According to PBEsol, VTaCu₆Te₈ (No. 115) has a formation energy of -0.22 eV per atom. According to HSE06, K₄Na₂PBi (No. 187) has a formation energy of -0.36 eV per atom. At the PBEsol level, Ba₅Sb₂OSe (No. 123) shows a formation energy of -1.64 eV per atom. According to LDA, HgPtVLi (No. 216) has a formation energy of -0.19 eV per atom. According to MS-PBEl, ordered PbZnS₀.₅Se₁.₅ (No. 160) (remark: doubtful: it includes the strain energy of another functional's geometry) has a formation energy of -0.44 eV per atom. At the PET-OMat-S (machine-learned potential) level, SnGaLa₄Ge₄ (No. 83) shows a formation energy of -0.78 eV per atom. At the rev-vdW-DF2 level, Pt₂LaSrP₂ (No. 164) (remark: doubtful: it includes the strain energy of another functional's geometry) shows a formation energy of -1.28 eV per atom. According to PBEsol, Sn₄AuCo₂ (No. 166) has a formation energy of -0.17 eV per atom. According to SevenNet-l3i5 (machine-learned potential), La₃Si₂C₂ (No. 139) has a formation energy of -0.40 eV per atom. According to SevenNet-l3i5 (machine-learned potential), AlYBaO₄ (No. 107) has a formation energy of -3.04 eV per atom. At the PBEsol level, RuCo2NiGe2 (P3m1) shows a formation energy of -0.15 eV per atom. According to LDA, Pb₃SnMg₄Sr₄ (No. 6) (remark: doubtful: it includes the strain energy of another functional's geometry) has a formation energy of -0.60 eV per atom.